Calculated properties

Compound	Symmetry	Theory	Result
orthorhombic Cl₆GeNi₂	Pnnm	r2SCAN+U+rVV10	spin polarisation of a current along its best direction 0.0 %; largest altermagnetic splitting 0.00 eV; mean altermagnetic splitting 0.000 eV; lead of the best altermagnetic order over the best other -0.4 meV per magnetic atom
cubic iron orthogermanate	Fd-3m	r2SCAN	spin polarisation of a current along its best direction 0.0 %; largest altermagnetic splitting 0.00 eV; mean altermagnetic splitting 0.000 eV; lead of the best altermagnetic order over the best other -36.9 meV per magnetic atom
tetragonal Br₄F₂K₂V	I4/mmm	r2SCAN+U	spin polarisation of a current along its best direction 0.0 %; largest altermagnetic splitting 0.00 eV; mean altermagnetic splitting 0.000 eV
tetragonal MgO₄V₂	I4₁/a	r2SCAN+U	spin polarisation of a current along its best direction 0.0 %; largest altermagnetic splitting 0.00 eV; mean altermagnetic splitting 0.000 eV; lead of the best altermagnetic order over the best other -2.8 meV per magnetic atom
orthorhombic F₅Mn₂OV	Pmn2₁	r2SCAN+U	spin polarisation of a current along its best direction 0.0 %; largest altermagnetic splitting 0.00 eV; mean altermagnetic splitting 0.000 eV; lead of the best altermagnetic order over the best other -0.1 meV per magnetic atom
orthorhombic Br₄CoCr	P2₁2₁2	r2SCAN+U+rVV10	spin polarisation of a current along its best direction 0.0 %; largest altermagnetic splitting 0.00 eV; mean altermagnetic splitting 0.000 eV; lead of the best altermagnetic order over the best other -12.9 meV per magnetic atom
orthorhombic Cl₄NOs	Cmc2₁	r2SCAN	spin polarisation of a current along its best direction 0.0 %; largest altermagnetic splitting 0.00 eV; mean altermagnetic splitting 0.000 eV; lead of the best altermagnetic order over the best other -4.2 meV per magnetic atom
monoclinic CoO₅PZn	C2/c	r2SCAN+U	spin polarisation of a current along its best direction 0.0 %; largest altermagnetic splitting 0.00 eV; mean altermagnetic splitting 0.000 eV; lead of the best altermagnetic order over the best other -2.7 meV per magnetic atom
tetragonal CoMnMoO₆	P-42₁m	r2SCAN+rVV10	spin polarisation of a current along its best direction 72 %; largest altermagnetic splitting 0.65 eV; mean altermagnetic splitting 0.125 eV; lead of the best altermagnetic order over the best other 7.5 meV per magnetic atom
cubic potassium hexafluoromanganate	-	r2SCAN+U	spin polarisation of a current along its best direction 0.0 %; largest altermagnetic splitting 0.00 eV; mean altermagnetic splitting 0.000 eV
tetragonal Cl₄F₂Rb₃Ti	I4/mmm	r2SCAN+rVV10	spin polarisation of a current along its best direction 0.0 %; largest altermagnetic splitting 0.00 eV; mean altermagnetic splitting 0.000 eV
orthorhombic Ni₄Se₅	C222₁	r2SCAN	spin polarisation of a current along its best direction 29 %; largest altermagnetic splitting 0.48 eV; mean altermagnetic splitting 0.113 eV; lead of the best altermagnetic order over the best other 41.4 meV per magnetic atom